Computed values

Formula; Symmetry; Method; Main peak of electron energy loss by TDDFT [eV]
Li2SiCl6; P-31m; time-dependent LDA; 22.1